Simulation summary

* Cd2SnPb3Te6 (P3m1): DFT-LDA calculated band gap 0.00 eV
* TaFePb2O6 (P4/mmm), -3.6% biaxial strain parallel to (110): r2SCAN+SOC (remark: not the ground state) calculated band gap 0.00 eV